Calculated properties

Q: What does rigid-ion Morse (force field) give for orthorhombic SiGeO₄ (Cmmm)?
A: The V/N is 8.9 Å3/atom.

Task: estimate the HSE12 result for tetragonal CuPdSrGe₂ (I4̄m2).
Answer: electronic density of states near the Fermi level (within about 0.2 eV) 0.356 states/eV per atom

Task: estimate the DFT-PBEsol result for monoclinic Ni₄Mn₄Pd₄CoFe₃ (P2/m) (remark: doubtful).
Answer: electronic density of states near the Fermi level (within about 0.4 eV) 1.111 states/eV per atom, DOS spin polarization near E_F -17.38 %, highest Gamma-point phonon wavenumber of the calculated cell 308.3 cm⁻¹ and maximum local spin moment 2.678 Bohr magnetons

Task: estimate the PET-MAD-S 1.6 (machine-learned potential) result for CsSnSb (C2/m).
Answer: formation energy per atom -0.47 eV atom⁻¹